Calculated properties

Calculations on glaserite-type Cs<sub>3</sub>NaMo<sub>2</sub>O<sub>8</sub> with HSE yield a net spin moment of 0.00 μ_B/atom.
With r²SCAN, we obtain for ScMn<sub>9</sub>Si<sub>6</sub> [Amm2] a net spin moment of 1.50 μ_B/atom.
Calculations on U<sub>2</sub>RuSi<sub>3</sub> [P6/mmm] with r²SCAN yield a net spin moment of 0.00 μ_B/atom.
With r²SCAN, we obtain for beta-CuI [P-3m1] a net spin moment of 0.00 μ_B/atom.
With r²SCAN+U, we obtain for Rb<sub>2</sub>Li<sub>3</sub>Mn<sub>3</sub>O<sub>8</sub> [F222] (remark: the magnetic order is undecided) a net spin moment of 0.12 μ_B/atom.
With r²SCAN+rVV10, we obtain for Rb<sub>2</sub>(OH)<sub>2</sub>·H<sub>2</sub>O [Pm] a net spin moment of 0.00 μ_B/atom.
With GGA-PBE, we obtain for Heusler LiAg<sub>2</sub>Sn a net spin moment of 0.00 μ_B/atom.
With r²SCAN, we obtain for B2 CoAl [Pm-3m] a net spin moment of 0.00 μ_B/atom.
Calculations on BeB<sub>2</sub>Se<sub>4</sub> [I-42m] with r²SCAN yield a net spin moment of 0.00 μ_B/atom.
Calculations on Li<sub>2</sub>Ba<sub>5</sub>CaN<sub>2</sub> [Amm2] with r²SCAN yield a net spin moment of 0.00 μ_B/atom.
Calculations on ZrTiTe4 [P2/m] with r²SCAN yield a net spin moment of 0.00 μ_B/atom.
With r²SCAN, we obtain for MgNi<sub>4</sub>Ga<sub>3</sub> [Im-3m] a net spin moment of 0.00 μ_B/atom.
With GGA-PBE, we obtain for BaAl2Te4 [P4/nbm] a net spin moment of 0.00 μ_B/atom.
With r²SCAN+rVV10, we obtain for PbBi2O4 [C2/m] a net spin moment of 0.00 μ_B/atom.
Calculations on La2NiAlI [P-6m2] with r²SCAN yield a net spin moment of 0.00 μ_B/atom.
Calculations on TiOF<sub>2</sub> [R-3] with r²SCAN yield a net spin moment of 0.00 μ_B/atom.
Calculations on Ag<sub>3</sub>GeS<sub>3</sub> [R-3] with GGA-PBE yield a net spin moment of 0.00 μ_B/atom.
Calculations on PtBe<sub>5</sub> [F-43m] with r²SCAN yield a net spin moment of 0.00 μ_B/atom.
Calculations on Y<sub>5</sub>Mg [R32] with r²SCAN yield a net spin moment of 0.61 μ_B/atom.
Calculations on CdSeO<sub>3</sub>·H<sub>2</sub>O [Ama2] with r²SCAN+D4 yield a net spin moment of 0.00 μ_B/atom.
With HSE, we obtain for TlAg<sub>3</sub>S<sub>2</sub> [P-3m1] a net spin moment of 0.00 μ_B/atom.
Calculations on Zn3Al2Sb2Te3 [Imm2] with r²SCAN+rVV10 yield a net spin moment of 0.00 μ_B/atom.
With r²SCAN+U, we obtain for SrNi<sub>3</sub>O<sub>6</sub> [C2/m] a net spin moment of 0.00 μ_B/atom.
With r²SCAN+rVV10, we obtain for CsAl(CN2)2 [I-42d] a net spin moment of 0.00 μ_B/atom.